Simulation summary

gas-phase reaction LaCp3(AsH3) → LaCp3 + AsH3 / r²SCAN-D4//PBE0-D3(BJ) (remark: not checked against measurements) / BDE_298 38.6 kJ mol⁻¹
gas-phase reaction Al(NMe2)(OH)2 → Al(OH)2 + NMe2 / ωB97M-V//PBE0-D3(BJ) (remark: not checked against measurements) / BDE_298 391.4 kJ mol⁻¹ / Gibbs energy change on reaction at 298 K and 1 bar 338 kJ mol⁻¹ / Gibbs energy change on reaction at 500 K and 1 bar 302 kJ mol⁻¹ / Gibbs energy change on reaction at 700 K and 1 bar 266 kJ mol⁻¹